| Formula | Space group | Case | Theory | Result |
|---|---|---|---|---|
| ordered AlSe0.5S0.5 | P-6m2, No. 187 | - | r2SCAN+D3(BJ) | theoretical energy band gap 1.6 eV |
| O3W | P-421m, No. 113 | under uniaxial strain of +1.5% in the [110] direction | r2SCAN meta-GGA | min. optical phonon freq. at Γ (imag. as negative) -31.82 1/cm |
| PdSi4 | Ccce, No. 68 | - | r2SCAN meta-GGA | volume per atom 15 Å^3/atom |
| rock-salt SrSe | Fm-3m | +3% biaxial strain in the (001) plane, other dimensions held | DFT (PBEsol) | directionally averaged hole effective mass (harmonic mean) 0.417 m_e; energy difference ΔE with respect to the unstrained lattice 17.72 meV/atom; average in-plane stress (σxx + σyy)/2 (tensile > 0) 2.984 GPa |
| C4HfSi3 | R3m, No. 160 | - | r2SCAN+rVV10 | theoretical energy band gap 1.5 eV |
| Co3Cu2Ni3 | P4mm, No. 99 | - | DFT (PBEsol) | near-Fermi-level density of states (DOS, window half-width ≈ 0.2 eV) 1.202 states/eV per atom; electron spin polarization in an energy window around EF -70.31 %; maximum local spin moment 1.671 μB |
| Al5CuNi2Ru2 | P2/m, No. 10 | under uniaxial strain of +2.4% in the [001] direction | DFT (PBEsol) | near-Fermi-level density of states (DOS, window half-width ≈ 0.2 eV) 0.344 states/eV per atom; energy difference ΔE with respect to the unstrained lattice 4.248 meV/atom |
| orthorhombic GeNi | Pnma, No. 62 | - | TPSS | near-Fermi-level density of states (DOS, window half-width ≈ 0.2 eV) 0.293 states/eV per atom |